| Crystal | Symmetry | Theory | Energy of mixing from PbHg2ZnTe4 and PbHg2ZnS4 in the Pmm2 structure [meV/atom] |
|---|---|---|---|
| ZnHg2PbTe3S | Pmm2 | PBE0 | 10.99 |